Calculated properties

DFT (PBE) predicts that BaZrFe4P4 (space group C2/m) (+1.6% biaxial strain in the (100) plane, other dimensions held) has a density of states within about 0.2 eV of the Fermi energy of 0.639 states/eV per atom and a mean in-plane stress (negative in compression) of 5.633 GPa.
DFT (PBE) gives NiCu₂AuSn₂ (space group I4mm) a volume per atom of 16.9 A^3/atom.
r2SCAN meta-GGA gives CrB (space group Cmcm) (+2% uniaxial strain along [010], other dimensions held) an average nearest-neighbor distance of 1.964 Å, a shortest center-to-vertex distance in the B coordination polyhedron of 1.777 Å and a distance from boron to the furthest atom in its first coordination sphere of 1.777 Å.
As measured, Pb0.5Sr0.5TiO3 (alloy) has an optical gap of 3.55 eV (film). HSE06 hybrid DFT gives SrPbTi₂O₆ (space group Pmm2) a calculated energy gap of 3.33 eV.